Simulation summary

HSE06 predicts that an Y substitutional on Hf adjacent to interstitial H in monoclinic hafnium oxide (space group P2$_1$/c) (charge -1, spin 1/2, about C1 symmetry, nucleus: H with 1 O at 0.98 Å, 1 Hf at 2.33 Å and 1 Y at 2.73 Å, part of the defect, 2.33 Å from the atom with the most spin) (remark: this charge is never the stable one) has a principal ¹H hyperfine value (smallest in size) of 5.58 MHz, a principal ¹H hyperfine value (middle in size) of 6.72 MHz and a principal ¹H hyperfine value (largest in size) of 12.6 MHz.
HSE06 gives an Y substitutional on Al adjacent to interstitial H in alpha-alumina (space group R$\bar{3}$c) (charge 0, spin 1/2, about C1 symmetry, nucleus: H with 2 Al at 1.91 to 2.00 Å and 6 O at 2.00 to 2.11 Å, part of the defect and with the most spin) (remark: this charge is never the stable one) a principal ¹H hyperfine value (smallest in size) of 1403 MHz, a principal ¹H hyperfine value (middle in size) of 1407 MHz and a principal ¹H hyperfine value (largest in size) of 1428 MHz.
HSE06 gives a Si substitutional on Hf adjacent to interstitial H in ordered Hf$_{0.5}$Zr$_{0.5}$O$_2$ (space group Pc) (polar orthorhombic phase, Hf and Zr in alternate (001) planes, charge 0, spin 1/2, about C1 symmetry, nucleus: H with 1 O at 1.00 Å, part of the defect, 1.89 Å from the atom with the most spin) (remark: this charge is never the stable one) a principal ¹H hyperfine value (smallest in size) of -40.4 MHz, a principal ¹H hyperfine value (middle in size) of -41.7 MHz and a principal ¹H hyperfine value (largest in size) of 66.6 MHz.